Calculations on CdCN3H6I3 in Cc with r2SCAN and r2SCAN+rVV10 yield a high-frequency dielectric constant ε∞ of 3.37, an ionic permittivity of 2.98, a n of 1.84, a double refraction of 0.092, a sub-gap reflectivity R of 0.087 and an electronic part of the polarisability (αel) of 27.4 Å³ per formula unit.
Calculations on monoclinic disilver carbonate with r²SCAN (remark: without LO-TO splitting) yield an ω_max(Γ) of 1514 cm⁻¹.
With r2SCAN+rVV10, we obtain for AgMgInSe3 in Cm a dω_max/dP of 9.2 cm-1/GPa, a mode Grüneisen parameter of the highest-frequency phonon of 1.58, a minimum of −∂ln ωi/∂ln V over modes with ωi ≥ 50 cm-1 of -2.0 and a B0 of 52 GPa.
With r²SCAN, we obtain for Cs2GeP4O13 in P-1 a static dielectric constant ε0 of 6.1.
Calculations on Zr3Pd4As4 in Pm with HSE06 + SOC yield a smallest eigenvalue of the σ/τ tensor at zero doping and 300 K of 16 ×10¹⁸ per Ω m s, a smallest eigenvalue of the σ/τ tensor at zero doping and 600 K of 17 ×10¹⁸ per Ω m s and a smallest eigenvalue of the σ/τ tensor at zero doping and 900 K of 18 ×10¹⁸ per Ω m s.
Calculations on conduction-band electrons in cubic perovskite strontium tin oxide with r2SCAN + SOC yield a Seebeck coefficient (1e+18 cm⁻³ doping, 600 K) of -394 μV K⁻¹, a Seebeck coefficient (1e+19 cm⁻³ doping, 600 K) of -205 μV K⁻¹ and a Seebeck coefficient (1e+20 cm⁻³ doping, 600 K) of -66 μV K⁻¹.
With r2SCAN+U, we obtain for ZnMnIn2F6 in Fm-3m (remark: has imaginary modes) a wavenumber of the most imaginary phonon mode of -42 cm⁻¹ and a highest phonon frequency ω_max of 475 cm⁻¹.
Calculations on LiNd2OsO6 in P21/c (at 600 K) with r²SCAN yield a median mean free path Λ of thermal energy carriers of 15 nm, a v_median of heat-carrying phonons of 2.6 km/s and a median lifetime of heat-carrying phonons of 4.4 ps.
With r²SCAN, we obtain for pyrite FeS2 in Pa-3 a high-frequency dielectric constant ε∞ of 15.1, an ionic permittivity of 3.36, a n of 3.88, a double refraction of 0.000, a sub-gap reflectivity R of 0.349 and an electronic part of the polarisability (αel) of 7.76 Å³ per formula unit. In the lab, it shows an electronic permittivity of 21.32 (infrared reflectivity oscillator fit) and a refractive index of 3.07.
Calculations on MnCrVSe4 in Cm with r²SCAN yield a 1D u_rms(Mn) at 0 K of 0.048 Å, a 1D u_rms(Cr) at 0 K of 0.044 Å, a 1D u_rms(V) at 0 K of 0.046 Å and a 1D u_rms(Se) at 0 K of 0.042 Å.
With r²SCAN, we obtain for Rb2U3O8(TeO3)2 in P-1 a static dielectric constant ε0 of 15.2.
With r²SCAN, we obtain for LaMgB3O7 in Cmme (at 600 K) a phonon thermal conductivity of 5.5 W/m·K, a lattice thermal conductivity κ_pure of isotopically pure material of 5.6 W/m·K, a lattice thermal conductivity including grain-boundary scattering (100 nm grains) of 4.8 W/m·K, a phonon thermal diffusivity of 1.5 mm²/s, a volumetric specific heat at constant volume of 3.78 MJ/(m³ K) and a heat-capacity-weighted anharmonic phonon linewidth as a percentage of frequency of 2.4.